First-principles data

formula & space group & system & functional & remark & result \\
\hline
Zr-Mg-Sn compound Zr$_{4}$MgSn & I422, No. 97 & - & mBEEF & - & electronic density of states near the Fermi level (within about 0.2 eV) 0.986 states/eV per atom \\
Mn$_{2}$N (manganese nitride) & P6$_{3}$/mmc, No. 194 & at 4 GPa & TM & - & electronic density of states near the Fermi level (within about 0.2 eV) 0.881 states/eV per atom \\
Ti$_{2}$InC MAX phase & - & - & DFT-LDA & - & electronic density of states near the Fermi level (within about 0.2 eV) 0.317 states/eV per atom \\
TaNbW6 & P4/mmm & - & WC & doubtful: the k-mesh, or the interpolation on it, may be too coarse & electronic density of states near the Fermi level (within about 0.2 eV) 0.379 states/eV per atom \\
Zr2SnN & P63/mmc & - & hybrid DFT (HSE06) & - & electronic density of states near the Fermi level (within about 0.2 eV) 0.344 states/eV per atom \\
VP2 & C2/m & +1.6% uniaxial strain along [001] & DFT-LDA & - & electronic density of states near the Fermi level (within about 0.2 eV) 0.194 states/eV per atom; energy relative to the unstrained structure 3.721 meV/atom; uniaxial tensile stress (negative in compression) 5.218 GPa \\
Ru2PtAl3 & Cmmm & at 4.5 GPa & hybrid DFT (HSE06) & - & electronic density of states near the Fermi level (within about 0.2 eV) 0.151 states/eV per atom \\
Ag5Sn & R32 & +1.2% biaxial strain in the (10-10) plane & MVS & - & electronic density of states near the Fermi level (within about 0.2 eV) 0.272 states/eV per atom \\